Crystal	Case	Theory	Remark	Result
non-crystalline SiBCN with 8 atom % H (represented by Si28B24N54C8H10)	reaction B-N + H2O → B-OH + H-N of one molecule with one B-N bond, at one 1.43 Å bond picked as typical, with the attacked B bonded to 3 N, and the leaving N to 3 B at angles of 111° and 123° to the bond	transition-state theory on r2SCAN+rVV10	not checked against measurements; the glass is a bond-switching model; the attacked bond doesn't fully break; no tunnelling or back reaction	log10 of the pre-exponential factor in s⁻¹ at 25 °C, including the zero-point contribution 13.0; log10 of the pre-exponential factor in s⁻¹ at 400 °C, including the zero-point contribution 12.0; log10 of the pre-exponential factor in s⁻¹ at 900 °C, including the zero-point contribution 11.7
a-SiCN:H with 21 at.% H (modeled as Si46N32C26H28)	reaction Si-N + HF → Si-F + H-N of one molecule with one Si-N bond, at one 1.79 Å bond picked for a low product, with the attacked Si bonded to 1 H and 3 N, and the leaving N to 3 Si at angles of 89° and 120° to the bond	transition-state theory on r2SCAN+rVV10	not checked against measurements; the glass is a bond-switching model; the highest of 2 saddles; no tunnelling or back reaction	log10 of the pre-exponential factor in s⁻¹ at 25 °C, including the zero-point contribution 12.7; log10 of the pre-exponential factor in s⁻¹ at 400 °C, including the zero-point contribution 12.6; log10 of the pre-exponential factor in s⁻¹ at 900 °C, including the zero-point contribution 12.6
a-SiCN:H with 39 at.% H (modeled as Si36N22C28H54)	reaction Si-C + H2 → Si-H + H-C of one molecule with one Si-C bond, at one 1.92 Å bond picked for a low transition state, with the attacked Si bonded to 2 N and 2 C, and the leaving C to 1 H and 3 Si at angles of 93°, 102° and 146° to the bond	transition-state theory on r2SCAN+rVV10	not checked against measurements; the glass is a bond-switching model; other bonds change too; no tunnelling or back reaction	log10 of the pre-exponential factor in s⁻¹ at 900 °C, including the zero-point contribution 9.2
PSG with a 1:8 P:Si atomic ratio (modeled as Si32P4O74)	reaction Si-O + HBr → Si-Br + H-O of one molecule with one Si-O bond, at one 1.61 Å bond picked as typical, with the attacked Si bonded to 4 O, and the leaving O to 2 Si at an angle of 158° to the bond	transition-state theory on r2SCAN+rVV10	not checked against measurements; the glass is a bond-switching model; no tunnelling or back reaction	log10 of the pre-exponential factor in s⁻¹ at 900 °C, including the zero-point contribution 11.8
amorphous porous organosilicate (SiCOH) with a 2:3 molar ratio of methyl groups to silicon (Si27C18O45H54 structural model)	reaction Si-O + HF → Si-F + H-O of one molecule with one Si-O bond, at one 1.62 Å bond picked as typical, with the attacked Si bonded to 3 O and 1 C, and the leaving O to 2 Si at an angle of 141° to the bond	transition-state theory on r2SCAN+rVV10	not checked against measurements; the glass is a bond-switching model; no tunnelling or back reaction	log10 of the pre-exponential factor in s⁻¹ at 25 °C, including the zero-point contribution 12.7; log10 of the first-order rate constant in s⁻¹ at 400 °C for a molecule adjacent to the bond 2.3; reaction rate per bond at 400 °C in equilibrium with a gas reservoir at 1 bar (log10 of the value in s⁻¹) -1.4; log10 of the pre-exponential factor in s⁻¹ at 400 °C, including the zero-point contribution 12.1; log10 of the first-order rate constant in s⁻¹ at 900 °C for a molecule adjacent to the bond 6.3; reaction rate per bond at 900 °C in equilibrium with a gas reservoir at 1 bar (log10 of the value in s⁻¹) 1.5
borophosphosilicate glass with a 3:2:14 molar ratio of boron to phosphorus to silicon (model composition Si28B6P4O75)	reaction B-O + HCl → B-Cl + H-O of one molecule with one B-O bond, at one 1.35 Å bond picked for a low product, with the attacked B bonded to 3 O, and the leaving O to 1 B and 1 Si at an angle of 134° to the bond	transition-state theory on r2SCAN+rVV10	not checked against measurements; the glass is a bond-switching model; the attacked bond doesn't fully break; no tunnelling or back reaction	log10 of the pre-exponential factor in s⁻¹ at 25 °C, including the zero-point contribution 12.3; log10 of the first-order rate constant in s⁻¹ at 400 °C for a molecule adjacent to the bond 6.5; reaction rate per bond at 400 °C in equilibrium with a gas reservoir at 1 bar (log10 of the value in s⁻¹) -0.8; log10 of the pre-exponential factor in s⁻¹ at 400 °C, including the zero-point contribution 12.5; log10 of the first-order rate constant in s⁻¹ at 900 °C for a molecule adjacent to the bond 9.1; reaction rate per bond at 900 °C in equilibrium with a gas reservoir at 1 bar (log10 of the value in s⁻¹) 1.9
non-crystalline SiOCN with 11 atom % H (represented by Si40O40N18C10H14)	reaction Si-N + H2O → Si-OH + H-N of one molecule with one Si-N bond, at one 1.68 Å bond picked for a low transition state, with the attacked Si bonded to 3 O and 1 N, and the leaving N to 1 H and 2 Si at angles of 118° and 125° to the bond	transition-state theory on r2SCAN+rVV10	not checked against measurements; the glass is a bond-switching model; the attacked bond doesn't fully break; no tunnelling or back reaction	log10 of the pre-exponential factor in s⁻¹ at 25 °C, including the zero-point contribution 14.0; log10 of the first-order rate constant in s⁻¹ at 400 °C for a molecule adjacent to the bond 7.2; reaction rate per bond at 400 °C in equilibrium with a gas reservoir at 1 bar (log10 of the value in s⁻¹) 4.0; log10 of the pre-exponential factor in s⁻¹ at 400 °C, including the zero-point contribution 13.1; log10 of the first-order rate constant in s⁻¹ at 900 °C for a molecule adjacent to the bond 9.4; reaction rate per bond at 900 °C in equilibrium with a gas reservoir at 1 bar (log10 of the value in s⁻¹) 4.5
a-SiC:H with 42 at.% H (modeled as Si40C44H60)	reaction Si-Si + NH3 → Si-NH2 + H-Si of one molecule with one Si-Si bond, at one 2.21 Å bond picked as typical, with the attacked Si bonded to 1 H, 2 C and 1 Si, and the leaving Si to 3 C and 1 Si at angles of 88°, 100° and 115° to the bond	transition-state theory on r2SCAN+rVV10	not checked against measurements; the glass is a bond-switching model; other bonds change too; the attacked bond doesn't fully break; no tunnelling or back reaction	log10 of the pre-exponential factor in s⁻¹ at 900 °C, including the zero-point contribution 11.8
hydrogenated amorphous silicon nitride (SiN:H) with 20% H (modelled as Si44N62H26)	reaction Si-H + H2S → Si-SH + H2 of one molecule with one Si-H bond, at one 1.48 Å bond picked as typical, with the attacked Si bonded to 1 H and 3 N, and the leaving H to 1 Si	transition-state theory on r2SCAN+rVV10	not checked against measurements; the glass is a bond-switching model; no tunnelling or back reaction	log10 of the pre-exponential factor in s⁻¹ at 25 °C, including the zero-point contribution 14.3; log10 of the first-order rate constant in s⁻¹ at 400 °C for a molecule adjacent to the bond 3.7; reaction rate per bond at 400 °C in equilibrium with a gas reservoir at 1 bar (log10 of the value in s⁻¹) -10.0; log10 of the pre-exponential factor in s⁻¹ at 400 °C, including the zero-point contribution 13.5; log10 of the first-order rate constant in s⁻¹ at 900 °C for a molecule adjacent to the bond 7.7; reaction rate per bond at 900 °C in equilibrium with a gas reservoir at 1 bar (log10 of the value in s⁻¹) -3.6
amorphous phase of ZrO2	reaction Zr-O + H2 → Zr-H + H-O of one molecule with one Zr-O bond, at one 2.16 Å bond picked for a low product, with the attacked Zr bonded to 6 O, and the leaving O to 3 Zr at angles of 101° and 102° to the bond	transition-state theory on r2SCAN+rVV10	not checked against measurements; a learned potential made the glass; other bonds change too; the attacked bond doesn't fully break; no tunnelling or back reaction	log10 of the pre-exponential factor in s⁻¹ at 25 °C, including the zero-point contribution 13.0; log10 of the pre-exponential factor in s⁻¹ at 400 °C, including the zero-point contribution 12.9; log10 of the pre-exponential factor in s⁻¹ at 900 °C, including the zero-point contribution 12.7
amorphous Si42C10O64 cell representing H-free SiOC with 9 at.% C	reaction Si-C + HF → Si-F + H-C of one molecule with one Si-C bond, at one 1.89 Å bond picked as typical, with the attacked Si bonded to 2 O and 2 C, and the leaving C to 4 Si at angles of 84°, 103° and 112° to the bond	transition-state theory on r2SCAN+rVV10	not checked against measurements; the glass is a bond-switching model; no tunnelling or back reaction	log10 of the pre-exponential factor in s⁻¹ at 900 °C, including the zero-point contribution 12.8
SiO2 (amorphous, Si:OH = 6:1, model formula Si36O75H6)	reaction Si-OH + HF → Si-F + H2O of one molecule with one Si-OH bond, at one 1.62 Å bond picked for a low transition state, with the attacked Si bonded to 4 O, and the leaving O to 1 H and 1 Si at an angle of 118° to the bond	transition-state theory on r2SCAN+rVV10	not checked against measurements; the glass is a bond-switching model; the highest of 2 saddles; no tunnelling or back reaction	log10 of the pre-exponential factor in s⁻¹ at 900 °C, including the zero-point contribution 12.7
low-density non-crystalline SiO2	reaction Si-O + HF → Si-F + H-O of one molecule with one Si-O bond, at one 1.61 Å bond picked as typical, with the attacked Si bonded to 4 O, and the leaving O to 2 Si at an angle of 146° to the bond	transition-state theory on r2SCAN+rVV10	not checked against measurements; the glass is a bond-switching model; the attacked bond doesn't fully break; no tunnelling or back reaction	log10 of the pre-exponential factor in s⁻¹ at 25 °C, including the zero-point contribution 12.8; log10 of the first-order rate constant in s⁻¹ at 400 °C for a molecule adjacent to the bond 2.7; reaction rate per bond at 400 °C in equilibrium with a gas reservoir at 1 bar (log10 of the value in s⁻¹) -1.3; log10 of the pre-exponential factor in s⁻¹ at 400 °C, including the zero-point contribution 12.0; log10 of the first-order rate constant in s⁻¹ at 900 °C for a molecule adjacent to the bond 6.4; reaction rate per bond at 900 °C in equilibrium with a gas reservoir at 1 bar (log10 of the value in s⁻¹) 1.5
amorphous GeS2	reaction Ge-S + H2O → Ge-OH + H-S of one molecule with one Ge-S bond, at one 2.22 Å bond picked as typical, with the attacked Ge bonded to 4 S, and the leaving S to 2 Ge at an angle of 100° to the bond	transition-state theory on r2SCAN+rVV10	not checked against measurements; a learned potential made the glass; rough, as the saddle's unstable mode wasn't resolved; a higher saddle may lie on the way; no tunnelling or back reaction	log10 of the pre-exponential factor in s⁻¹ at 25 °C, including the zero-point contribution 13.1; log10 of the first-order rate constant in s⁻¹ at 400 °C for a molecule adjacent to the bond 4.6; reaction rate per bond at 400 °C in equilibrium with a gas reservoir at 1 bar (log10 of the value in s⁻¹) -1.0; log10 of the pre-exponential factor in s⁻¹ at 400 °C, including the zero-point contribution 12.3; log10 of the first-order rate constant in s⁻¹ at 900 °C for a molecule adjacent to the bond 7.6; reaction rate per bond at 900 °C in equilibrium with a gas reservoir at 1 bar (log10 of the value in s⁻¹) 1.4
Si40O70 model of amorphous SiOₓ with x = 1.75	reaction Si-Si + HF → Si-F + H-Si of one molecule with one Si-Si bond, at one 2.29 Å bond picked for a low transition state, with the attacked Si bonded to 3 O and 1 Si, and the leaving Si to 3 O and 1 Si at angles of 100°, 109° and 120° to the bond	transition-state theory on r2SCAN+rVV10	not checked against measurements; the glass is a bond-switching model; other bonds change too; no tunnelling or back reaction	log10 of the pre-exponential factor in s⁻¹ at 25 °C, including the zero-point contribution 14.6; log10 of the first-order rate constant in s⁻¹ at 400 °C for a molecule adjacent to the bond 6.1; reaction rate per bond at 400 °C in equilibrium with a gas reservoir at 1 bar (log10 of the value in s⁻¹) -2.4; log10 of the pre-exponential factor in s⁻¹ at 400 °C, including the zero-point contribution 13.7; log10 of the first-order rate constant in s⁻¹ at 900 °C for a molecule adjacent to the bond 9.0; reaction rate per bond at 900 °C in equilibrium with a gas reservoir at 1 bar (log10 of the value in s⁻¹) 1.1
amorphous phase of Si2N2O	reaction Si-N + H2 → Si-H + H-N of one molecule with one Si-N bond, at one 1.75 Å bond picked as typical, with the attacked Si bonded to 1 O and 3 N, and the leaving N to 3 Si at angles of 119° and 132° to the bond	transition-state theory on r2SCAN+rVV10	not checked against measurements; a learned potential made the glass; other bonds change too; the highest of 2 saddles; no tunnelling or back reaction	log10 of the pre-exponential factor in s⁻¹ at 25 °C, including the zero-point contribution 12.2; log10 of the first-order rate constant in s⁻¹ at 400 °C for a molecule adjacent to the bond -6.1; reaction rate per bond at 400 °C in equilibrium with a gas reservoir at 1 bar (log10 of the value in s⁻¹) -16.0; log10 of the pre-exponential factor in s⁻¹ at 400 °C, including the zero-point contribution 12.2; log10 of the first-order rate constant in s⁻¹ at 900 °C for a molecule adjacent to the bond 1.6; reaction rate per bond at 900 °C in equilibrium with a gas reservoir at 1 bar (log10 of the value in s⁻¹) -6.5